Simulation summary

Within TM, Pt2CdGa2 [P-3m1] (remark: doubtful: the cell isn't fully relaxed) is found to have a ΔEf of -0.43 eV atom⁻¹.
Within DFT-LDA, Cd3Zn3S2Te4 [Cm] (remark: doubtful: it includes the strain energy of another functional's geometry) is found to have a ΔEf of -0.36 eV atom⁻¹.